Within r2SCAN, RbTlO2 (space group No. 166) is found to have a density of 7.95 g/cm³, an energy above competing phases of -65 meV/atom and a cohesive energy of 3.25 eV/atom.
Within r2SCAN, Sc3Ti2Pt3C (space group P63/mcm) is found to have a volume of 16.3 Å³/atom.
KNb(CN)4 (space group No. 89) was studied in PBEsol, where its net moment equals 0.00 μB/atom.
Rh3Zn4 (space group No. 139) was studied in r2SCAN, where its volume equals 13.3 Å³/atom.
NbReB (space group No. 51) was studied in r2SCAN, where its net moment equals 0.00 μB/atom.
Within r2SCAN, Lu3O4Cl (space group P4/mmm) is found to have a density of 8.11 g/cm³, an energy above competing phases of 233 meV/atom and a cohesive energy of 6.61 eV/atom.
Within r2SCAN, MnFe6NiN2 (space group Fm-3m) is found to have a largest atomic moment of 3.65 μB, a magnetisation of 2.13 T, a size of the spin polarisation at Fermi level of 71 % and a lead of parallel spins over the best other order of 58 meV per magnetic atom.
Y2Co2In (space group Cmmm) was studied in r2SCAN, where its density equals 6.48 g/cm³, its energy above competing phases equals 13 meV/atom, its cohesive energy equals 4.36 eV/atom and its states at Fermi level equals 0.51 per eV per atom.
Within PBE, CsCuCl2 (space group No. 122) is found to have an energy of formation of -1.21 eV/atom.
Within r2SCAN, Ni2Ge (space group No. 194) is found to have a density of 9.14 g/cm³, an energy above competing phases of 33 meV/atom, a cohesive energy of 4.62 eV/atom and a states at Fermi level of 0.60 per eV per atom.
Be2AlF7 (space group No. 115) was studied in r2SCAN, where its density equals 2.57 g/cm³, its energy above competing phases equals 65 meV/atom and its cohesive energy equals 5.32 eV/atom.
Si6C8N3F15 (space group No. 143) (gap: own, wavelength: 589, thickness: 500) was studied in r2SCAN+rVV10 with independent particles and r2SCAN+rVV10's gap, where absorption reaches 1 per μm, where its photon energy at which absorption reaches 1 per μm equals 0.18 eV.